Crystal, Symmetry, Case, Method, Remark, Defect formation energy [eV]
Ta4Nb2C3, P31m, "neutral Ta vacancy (VTa) (site 1 of 2), 27-atom supercell, referenced to the pure elements", PET-OMat-S (machine-learned potential), -, 4.4
TaW5, C2/m, "neutral Ta-on-W antisite (TaW) (site 1 of 3), supercell of 36 atoms, under tantalum-rich conditions", r²SCAN, -, -0.4
W5CrN6, P3m1, "neutral W-on-Cr antisite, 48-atom cell, from the pure elements", PBEsol, -, 1.3
Y8NSe3S3, R-3m, "neutral Y vacancy (VY) (5-fold site), 30-atom supercell, referenced to the pure elements", r2SCAN+SOC, doubtful: it includes the strain energy of another functional's geometry, 1.6
PtPd4InGe, P4/mmm, "neutral Pd-on-Ge antisite (PdGe), 28-atom supercell, referenced to the pure elements", PET-OMat-S (machine-learned potential), -, 3.0
AgIn4SbSe8, R3m, "neutral Se vacancy (next to 3 In and 1 Sb), 28-atom cell, from the pure elements", r2SCAN+SOC, doubtful: it includes the strain energy of another functional's geometry, 1.3
Cs2KRhCl6, Fm-3m, "neutral Cs-on-K antisite (CsK), 40-atom supercell, referenced to the pure elements", r²SCAN, -, 0.6
Nb4InTe4Se4, F-43m, "neutral Nb vacancy, 52-atom cell, from the pure elements", PET-OMAD-S (machine-learned potential), -, 2.5
Y6C3Se2, C2/m, "neutral C vacancy (VC) (site 2 of 2), 33-atom supercell, referenced to the pure elements", PBEsol, -, 1.3
BaRh2B2, I4/mmm, "neutral Ba vacancy, 25-atom cell, from the pure elements", BLYP, doubtful: it includes the strain energy of another functional's geometry, 1.7
Sr8AsP5, I-4, "neutral P vacancy (site 2 of 2), 28-atom cell, from the pure elements", HSE06, doubtful: it includes the strain energy of another functional's geometry, -0.7
Sc3Cd2InO8, Cm, "neutral interstitial Li atom (Li(i)), 28-atom supercell, referenced to the pure elements", PBEsol, -, -0.5
In5AlP4As2, Pm, "neutral Al-on-P antisite (AlP) (site 4 of 4), 24-atom supercell, referenced to the pure elements", PBEsol, doubtful, 2.7
ordered GaSe0.75S0.25, Pmn21, "neutral Ga vacancy (VGa) (site 1 of 4), 32-atom supercell, referenced to the pure elements", r2SCAN+D3(BJ), -, 2.8
MnPd7, Fm-3m, "neutral H interstitial, 32-atom cell, Pd-rich", HSE06, not the ground state; doubtful: it includes the strain energy of another functional's geometry, 0.0
Nb7Ru, I4/mmm, "neutral Nb vacancy (VNb) (site 1 of 3), supercell of 32 atoms, under niobium-rich conditions", HSE06, doubtful: it includes the strain energy of another functional's geometry, 2.6
W3MoC2, P2/m, "neutral H interstitial, 36-atom cell, from the pure elements", PET-OMat-S (machine-learned potential), -, 0.5
ScZrIrAg, F-43m, "neutral Zr vacancy (VZr), 32-atom supercell, referenced to the pure elements", HSE06, doubtful: it includes the strain energy of another functional's geometry, 1.0
Sc2IrInO8, Cmmm, "neutral interstitial Li atom (Li(i)), 24-atom supercell, referenced to the pure elements", PBEsol, -, -3.0
Zr4GaN3, P63/mmc, "neutral Zr vacancy (VZr) (3-fold site), 48-atom supercell, referenced to the pure elements", r²SCAN, -, 3.5
rhombohedral KNbO3, -, "neutral O self-interstitial (O(i)), 35-atom supercell, referenced to the pure elements", MACE-MPA-0 (machine-learned potential), -, 1.3
AsP, -, "neutral P vacancy in a sheet, 32-atom cell, P-rich", LDA, doubtful: it includes the strain energy of another functional's geometry, 2.0
Mg2Sc3GaO8, Cm, "neutral Mg vacancy (site 2 of 2), 28-atom cell, from the pure elements", r²SCAN, -, 9.4
RhZn2Ga, P63/mmc, "neutral Zn-on-Ga antisite (ZnGa), 32-atom supercell, referenced to the pure elements", HSE06, doubtful: it includes the strain energy of another functional's geometry, 0.5
TiNb2WAl12, Cmm2, "neutral Nb-on-Al antisite (NbAl) (next to 8 Al, 3 Nb and 1 W), 48-atom supercell, referenced to the pure elements", HSE06, doubtful: it includes the strain energy of another functional's geometry, 1.4
CdRhF6, R-3, "neutral Rh self-interstitial (Rh(i)), 32-atom supercell, referenced to the pure elements", LDA, doubtful: it includes the strain energy of another functional's geometry, 0.1
BaLa4, I4/mmm, "neutral La vacancy (VLa) (next to 4 Ba and 8 La), supercell of 25 atoms, under lanthanum-rich conditions", PBEsol, -, 1.3
Y4P3Se, I4/mmm, "neutral P interstitial, 32-atom cell, from the pure elements", LDA, doubtful: it includes the strain energy of another functional's geometry, 2.5
Zr5Sb3P, P63/mcm, "neutral interstitial N atom (N(i)), 36-atom supercell, referenced to the pure elements", PET-OMAD-S (machine-learned potential), -, 0.2
La4Cu3S4O4, Fmm2, "neutral O vacancy (VO) (site 1 of 2), 30-atom supercell, referenced to the pure elements", PBEsol, doubtful: it relaxed to a cell whose proportions differ from the given one's by over 8%, 3.3
Ba2BiNbO6, I4/m, "neutral O vacancy (VO) (4-fold site), 40-atom supercell, referenced to the pure elements", r2SCAN+D3(BJ), -, 4.3
Y10Ga3Bi3, P-62m, "neutral Ar interstitial, 32-atom cell, from the pure elements", MACE-MPA-0 (machine-learned potential), -, -0.4